Q: What does PBE0-D3(BJ)//ωB97X-D3(BJ) give for gaseous RuMeCl2⁺ (triplet, cation of: dichloro(methyl)ruthenium) (remark: the singlet is spin-contaminated, so the true gap is probably about twice this; a ground state's spin is unsure)?
A: The electronic energy of the singlet relative to the triplet is 0.30 eV.